crystal & case & theory & remark & relative potential energy (reference: substrate at rest, projectile far from the surface) [eV] \\
\hline
initially bare monoclinic HfO2(-111), after adding 10.7 HF per nm² & one impact of a neutral 25 eV Ar atom, incidence along the surface normal, lateral distance 1.26 Å to the H atom 0.3 Å below the top and 1.79 Å to the F atom 0.2 Å below the top, slab temperature 0 K, at peak projectile force & DFT (r2SCAN) & not checked against measurements; one trajectory, not a mean & 9.59 \\
bare Si(111), with adatoms and rest atoms (2×2) & one impact of a neutral 25 eV Ar atom, normal incidence, impact parameter 1.28 Å to Si (1.3 Å below the top) and 1.35 Å to another Si (1.8 Å below the top), slab at 0 K, at the instant of peak force on the projectile & r2SCAN+rVV10 on r2SCAN geometries & not checked against measurements; one trajectory, not a mean & 9.65 \\
amorphous SiO2 with 1.4 free OH groups per nm² & one impact of a neutral 25 eV Xe atom, incidence along the surface normal, lateral distance 0.34 Å to the O atom 0.6 Å below the top and 1.46 Å to the Si atom 1.2 Å below the top, slab temperature 0 K, at peak projectile force & r2SCAN+rVV10 on r2SCAN geometries & not checked against measurements; one trajectory, not a mean; a learned potential made the glass & 4.92 \\
GaN(0001) with 75% of a monolayer of Cl, counted per top Ga atom & one impact of a neutral 25 eV Kr atom, normal incidence, b(Cl) = 1.42 Å and b(Ga) = 0.16 Å, with Cl 1.8 Å above and Ga 0.1 Å below the top, Ts = 0 K, taken at maximum projectile force & PBEsol on r2SCAN geometries & not checked against measurements; one trajectory, not a mean & 8.87 \\
bare TiN(100) & one impact of a neutral 50 eV Ar atom, incident at 75° from the normal, on a line that passes 1.24 Å from N at the top and 1.97 Å from Ti 0.2 Å below the top, slab at 0 K, at the moment of the greatest force on the projectile & r2SCAN+rVV10 on r2SCAN geometries & not checked against measurements; one trajectory, not a mean & 4.85 \\
Mo(110), with half a layer of O in threefold hollows (2×1) & one impact of a neutral 35 eV Ar atom, incident along the normal, aimed at a point 0.1 Å from the middle of the widest gap between the top atoms, on a line that passes 1.57 Å from Mo 0.1 Å below the top and 1.60 Å from Mo 0.1 Å below the top, slab at 0 K, at the moment of the greatest force on the projectile & RPBE on r2SCAN geometries & not checked against measurements; one trajectory, not a mean & 19.59 \\